Calculated properties

Formula	Space group	Method	Formation energy [eV atom⁻¹]
NbLu3O7	Cmcm	PBEsol	-3.3